Calculated properties

With rev-vdW-DF2, we obtain for trigonal MgGe2SnTe5 (P3m1, trigonal) (under uniaxial strain of -1.5% in the [0001] direction) a calculated E_g of 0.00 eV.
With HSE06@PBE, we obtain for trigonal InBiS2 (P3m1, trigonal) (external pressure of 1.5 GPa) a calculated E_g (direct) of 1.883 eV.
Calculations on a 2D slab of tantalum(IV) sulfide (TaS2) with MS2 yield a density of states within about 0.2 eV of the Fermi energy of 0.744 states/eV per atom.
Calculations on CdIn2GeO6 (P-6m2) (at 2.5 GPa) with LDA yield a density of states within about 0.2 eV of the Fermi energy of 0.089 states/eV per atom.
Calculations on Ba2AlNbO6 (P4/mmm) with r2SCAN yield a formation energy of -3.15 eV/atom.
With r2SCAN, we obtain for half-Heusler ScPtSb an elastic constant C44 of 68.53 GPa, an isotropic Poisson ratio (VRH) of 0.291, a polycrystalline P-wave velocity of 4.681 km s⁻¹, an aggregate shear-wave velocity V_S of 2.542 km s⁻¹ and an elastic-constant Debye temperature T_D of 304.2 K.
With WC, we obtain for Cs2AgSbI6 (P4/mmm) (+3.6% biaxial strain in the (100) plane, other dimensions held) (remark: doubtful) a total energy per atom referenced to zero strain of 13.68 meV per atom.
Calculations on rhombohedral MgZnSn2O6 (R3, rhombohedral) with rigid-ion Morse (force field) yield an incompressibility of 149 GPa.
Calculations on monoclinic Na2VFeO4 (C2, monoclinic) with r2SCAN yield a maximum site-projected spin moment of 4.130 μ_B.
Calculations on hexagonal LiMg7 (P-6m2, hexagonal) with MACE-MPA-0 (machine-learned potential) yield a volume per atom of 22.4 Å^3/atom.
With PBE, we obtain for a 2D slab of lead(II) selenide (PbSe) (-1.2% in-plane biaxial strain) an ionization potential (IP) of 4.36 eV.
With PET-OMAD-S (machine-learned potential), we obtain for TiWO5 (Pmn21) (+1.2% biaxial strain in the (001) plane) a volume per atom of 13.3 Å^3/atom.